We ran r²SCAN+rVV10 on the etch step (*N)2SiF2 + NH3(g) → (*N)SiF2(NH2) + *NH (NH3 breaking the Si-N back bond; once the site has reacted with 1 HF; the site also has a dative bond to *NH2) on β-Si3N4(0001) terminated with 6.0 NH2/nm² and 6.0 NH/nm² (1.50 nm² cell) (remark: other bonds change too) and found that its length of the new Si-N bond in the product is 1.69 Å and its length of the new N-H bond in the product is 1.01 Å.